C3 Mo1 Si2 (P3m1) was studied in DFT-PBEsol, where its density of states within about 0.4 eV of the Fermi level equals 0.344 states/eV per atom.